Q: What does r2SCAN+U give for KMnPuCl6 [P-31c]?
A: The heat of formation is -2.14 eV atom⁻¹.

Task: estimate the r2SCAN meta-GGA result for hexagonal ScV₂B₆ [P6/mmm, hexagonal] (remark: metallic, and in good metals electrons carry most of the heat).
Answer: electronic thermal conductivity LσT at 300 K (Wiedemann–Franz) 66 W m-1 K-1, bulk modulus divided by modulus of rigidity 0.96, P-wave velocity VP 10.7 km/s, transverse wave speed cT 7.05 km/s, average elastic wave velocity vm 7.72 km/s, ΘD 1127 K and minimal lattice thermal conductivity (k_min) 3.3 W m-1 K-1